CeK$_3$Sb$_2$S$_8$ [P2$_1$/c, no. 14] by DFT (LDA) -> magnetization M 0.1 μ_B/atom
SmSF [P4/nmm, no. 129], at 16 GPa by DFT-PBEsol -> magnetization M 1.7 μ_B/atom
MnGeTe$_4$ [C2/m, no. 12] by rVV10 -> magnetization M 0.4 μ_B/atom
NpSi2 [C2/c], +2.4% uniaxial strain along [010] by DFT (LDA) -> magnetization M 0.0 μ_B/atom
MnSO$_4$ [Cmcm, no. 63] by SCAN -> magnetization M 0.8 μ_B/atom
UAs [Fm-3m] by TASK -> magnetization M 1.4 μ_B/atom
SnMn$_3$Sc$_8$N$_2$ [Amm2, no. 38] by DFT-PBEsol -> magnetization M 0.5 μ_B/atom
MnLiSbO [Pmma, no. 51] by DFT-r2SCAN -> magnetization M 0.0 μ_B/atom
W2CoPtNi2 [P4mm] by HLE17 -> magnetization M 0.3 μ_B/atom
PtMnTe [R3m, no. 160] by DFT (LDA) -> magnetization M 0.0 μ_B/atom
Fe2ZnSi [P4/mmm], +4.5% uniaxial strain along [001], other dimensions held by LDA (VWN) -> magnetization M 0.3 μ_B/atom
AlFeRu$_2$ [Fm-3m, no. 225], spins tetrahedral by DFT (LDA) -> magnetization M 0.0 μ_B/atom
Fe3Co2PdNi6 [Pm] by SCAN -> magnetization M 1.4 μ_B/atom
Ga$_4$Pt$_5$Mn [P4/mmm, no. 123] by BEEF-vdW -> magnetization M 0.4 μ_B/atom
InFe$_6$Si [R-3m, no. 166], spins ferromagnetic by DFT (LDA) -> magnetization M 1.2 μ_B/atom
Fe2Co9Pd [P3m1] by DFT-PBEsol -> magnetization M 1.6 μ_B/atom